First-principles data

1. Li$_{2}$Bi$_{4}$Se$_{7}$ (P$\bar{3}$m1): r²SCAN+rVV10 net magnetic moment μ 0.0 μB per atom